Computed values

Within rev-vdW-DF2, the reaction Zr(CH3)(Cp)* → Zr(CH3)* + (Cp)* on Al-terminated D023-ZrAl3(110) (remark: this method missed its lab check) is found to have an activation energy from the adsorbed reactant of 2.40 eV.
Within HSE06, a Mn-on-Si substitution in hafnium silicate (HfSiO4) (space group I41/amd, tetragonal) is found to have a shortest Mn–O bond length, q = -1 of 1.81 Å, a Mn displacement from the ideal lattice site, charge state -1 of 0.00 Å, a shortest Mn–O bond length, q = -2 of 1.90 Å and a Mn displacement from the ideal lattice site, charge state -2 of 0.00 Å.
a bilayer of PtSSe (S-Pt-Se from the bottom) midway between AbC AbC and AbC BcA stacking (sites lettered from the bottom, anions in capitals) was studied in HSE06-D3(BJ) on r²SCAN+rVV10 geometries (remark: not checked against measurements; sensitive to the layer spacing, which this method didn't relax), where its ΔE_stack vs. AbC AbC equals 77.94 meV per unit cell.
F_O in amorphous Ga-Zn oxide (Ga:Zn = 5:1) (at an O site originally bonded to Ga at 1.84 Å, Ga at 1.88 Å, Ga at 1.90 Å) was studied in r2SCAN (remark: a learned potential made the glass; not checked against measurements; one site in one model), where its Fermi level, counted upwards from the conduction band minimum, at which the ion takes two electrons and parts into a neutral O vacancy and a distant ion (charge +1) equals 0.40 eV.